| compound | space group | case | theory | minimum optical phonon frequency ω_min at the Γ point (imaginary modes negative) [1/cm] |
|---|---|---|---|---|
| Ag4Nb | I4/m | - | r²SCAN | 112.8 |
| SnSr2O4 | Cmce | under 2.5 GPa | HSE | 17.09 |
| GaIn3Se2S2 | Cm | under 3 GPa | PET-OMAD-S+D3(BJ) (machine-learned potential) | 48.03 |
| PtZrSSe3 | P3m1 | +2.25% (0001) biaxial strain | rVV10 | 28.15 |